Calculated properties

| formula | space group | case | functional | remark | result | measured |
|---|---|---|---|---|---|---|
| SiSSe | C2/m | As_S, 6.25% As | evGW@r2SCAN | - | computed widest gap near the Fermi level 2.732 eV; computed gap between filled and empty levels 2.732 eV | - |
| rubidium rhenium bromide (Rb₂ReBr₆) | Fm3̄m | - | hybrid DFT (HSE06) | not the ground state; doubtful: a hybrid seldom loses a moment, so this one has probably kept a false state from its start | computed widest gap near the Fermi level 2.002 eV; computed gap between filled and empty levels 2.002 eV; largest spin moment on one atom 0.000 μB | - |
| Cs₃PoSe | P6̄ | As_Po (site 2 of 2), 1 in 6 | DFT-LDA | - | computed widest gap near the Fermi level 0.564 eV; computed gap between filled and empty levels 0.000 eV | - |
| LaTaO₄ (lanthanum tantalate) | Cmc2₁ | Ir_Ta, 1 in 4 | hybrid DFT (HSE06) | - | computed widest gap near the Fermi level 1.945 eV; computed gap between filled and empty levels 1.945 eV; net spin moment of the cell 2 μB | - |
| half-Heusler ZrPdGe | F4̄3m | Ni_Pd, 1 in 16 | rev-vdW-DF2 | - | computed widest gap near the Fermi level 0.595 eV; computed gap between filled and empty levels 0.595 eV | - |
| lead tin sulfide (Pb₃SnS₄) | Amm2 | As_S (next to 3 Pb and 2 Sn), 1 in 12 | rev-vdW-DF2 | doubtful: the moment doesn't fit the electron count, so bands are partly filled on this k-mesh | computed widest gap near the Fermi level 0.493 eV; computed gap between filled and empty levels 0.000 eV | - |
| tetragonal lead titanate | - | Sr_Ti, 1 in 8 | DFT (PBEsol) | - | computed widest gap near the Fermi level 1.905 eV; computed gap between filled and empty levels 0.000 eV | - |
| Mo3S3SeTe2 | Cm | - | GW (G0W0 from r2SCAN) | - | computed widest gap near the Fermi level 0.947 eV; computed gap between filled and empty levels 0.947 eV | - |
| wurtzite CdSe | P63mc | - | hybrid DFT (HSE06) | - | computed widest gap near the Fermi level 1.553 eV; computed gap between filled and empty levels 1.553 eV | band gap = 1.75 eV (hexagonal, 293 K) |
| AgAlO₂ (silver aluminate) | P6₃/mmc | - | DSH | - | computed widest gap near the Fermi level 3.491 eV; computed gap between filled and empty levels 3.491 eV | AgAlO2 (β, cristobalite type): band gap = 2.95 eV |
| CsRbAg₂ZrTe₄ | P2 | Ag_Zr (q = 0), 36-atom cell | RS-DDH | - | computed widest gap near the Fermi level 1.680 eV; net spin moment of the cell 3 μB; largest spin moment on one atom 0.388 μB | - |
| Pb₇S₃Se₃Te | P1 | Ga_Pb (site 2 of 7), 1 in 14 | hybrid DFT (HSE06) | - | computed widest gap near the Fermi level 1.008 eV; computed gap between filled and empty levels 0.000 eV | - |